Task: estimate the SCAN result for GeSi3C3Sn [P3m1] (at 6 GPa).
Answer: calculated band gap Eg 0.00 eV

Task: estimate the HSE06@PBE result for Ge3SiO8 [C2] (+1.6% biaxial strain in the (010) plane).
Answer: calculated band gap Eg 5.48 eV

Q: What does GGA-PBEsol give for ordered Si0.5Ge2.5N4 [I-4, #82] (under biaxial strain of +1.5% in the (001) plane, other dimensions fixed)?
A: The calculated band gap Eg is 1.79 eV.

Task: estimate the PBE+D3 result for Ag4CCd2S2 [P4/mmm, #123] (at 1.5 gigapascals).
Answer: calculated band gap Eg 0.00 eV

Task: estimate the PBEsol+D3(BJ) result for AlBi3In2 [P3m1, #156] (in the In2AlSb3 lattice).
Answer: calculated band gap Eg 0.00 eV

Task: estimate the HSE06+D3(BJ) result for AlAsGaSb [R3m, #160].
Answer: calculated band gap Eg 1.14 eV

Task: estimate the GGA-PBE result for Mg2GeO4 [P-3m1].
Answer: calculated band gap Eg 3.33 eV
As measured, Mg2GeO4 (spinel, Fd-3m) has an optical gap of 5.1 eV (film, spectroscopic ellipsometry).

Q: What does HSE06@PBE give for H2O4Te [P212121, #19] (in the H2SeO4 lattice)?
A: The calculated band gap Eg is 3.44 eV.

Q: What does PBE+D3 give for GaAlB2N4 [Cm] (+2.4% biaxial strain in the (001) plane)?
A: The calculated band gap Eg is 3.93 eV.

Task: estimate the GGA-PBEsol result for HfSi4Ti2W [Pm, #6] (biaxially strained by +3% in the (001) plane).
Answer: calculated band gap Eg 0.00 eV

Q: What does PW91 give for MoTaTiW [Cmm2, #35] (biaxially strained by -0.8% in the (010) plane)?
A: The calculated band gap Eg is 0.00 eV.

Task: estimate the GGA-PBE result for CGeMo2 [P3m1, #156].
Answer: calculated band gap Eg 0.00 eV

Q: What does GGA-PBE give for Li2HfWO6 [R3]?
A: The calculated band gap Eg is 3.12 eV.

Task: estimate the HSEsol result for Li3AsO4 [Pmn21].
Answer: calculated band gap Eg 6.31 eV

Q: What does GW (G0W0@PBE) give for Al2O3 [R-3, #148] (under biaxial strain of -4.5% in the (0001) plane, other dimensions fixed)?
A: The calculated band gap Eg is 9.53 eV.
In experiments on unstrained Al2O3 (phase not stated), the band gap is 8.8 eV (approximate).

Task: estimate the GGA-PBE result for ordered Ga0.5Al0.5N [P3m1, #156] (+0.5% axial strain in the [1-100] direction).
Answer: calculated band gap Eg 2.87 eV